CdMg2ZnSeTe3 [Amm2] by vdW-DF3-opt1 -> electron band mass 0.13 m₀
AgCuZnSiSe4 [I-4] by LDA (remark: doubtful: the gap is so narrow that the bands may be inverted) -> electron band mass 0.06 m₀
Sr2MgZr3N6 [C2/m] by mTASK (remark: doubtful) -> electron band mass 0.36 m₀
SrAg2Te2 [P-3m1] by GGA-PBEsol -> electron band mass 0.09 m₀
CdAlBiS [R3m] by AK13 -> electron band mass 0.14 m₀
NaLi2AsBr6 [R-3] by r2SCAN+SOC (remark: doubtful) -> electron band mass 2.64 m₀
BaPtS6 [P-1] by GGA-PBEsol (remark: doubtful) -> electron band mass 0.65 m₀
TiSn3S4Se4 [P3m1] by r²SCAN -> electron band mass 0.70 m₀
B3PAsSb [P3m1] by TASK -> electron band mass 0.29 m₀
CsRbLi2Mg2O4 [Cm] by AM05 -> electron band mass 0.40 m₀
Mg4S5O3 [R3] by r2SCAN+D3(BJ)-ATM (remark: doubtful) -> electron band mass 1.79 m₀
H2InI2Br3 [P1] by r2SCAN+D4 -> electron band mass 0.79 m₀
Cs2NaLiTeSe [I212121] by PBEsol+D3(BJ) -> electron band mass 0.62 m₀
TlNbO3 [R3m] by WC -> electron band mass 1.01 m₀
Sr2C3 [Pnnm] by r²SCAN (remark: doubtful) -> electron band mass 0.58 m₀
MgHgTe2 [Pmn21] by TASK -> electron band mass 0.17 m₀